Simulation summary

Crystal & System & Method & Scissile Ru–N bond distance [Å] & Mayer bond index of the Ru-N bond that the reaction cleaves & Scissile H–Si bond distance [Å] & Mayer bond index of the H-Si bond that the reaction cleaves & Ru–Si distance (bond formed in the reaction) [Å] & Ruthenium-silicon bond order from Mayer analysis for the bond that the reaction forms \\
\hline
product complex of the gas-phase silylation Ru(Me-amd)2(CO)2 + SiH2Cl2 → Ru(Me-amd)(SiHCl2)(CO)2 + HMe-amd & singlet; HMe-amd: N,N'-dimethylacetamidine, Me-amd: N,N'-dimethylacetamidinate & ωB97X-D3(BJ) & 2.16 & 0.40 & 2.91 & 0.00 & 2.33 & 0.96 \\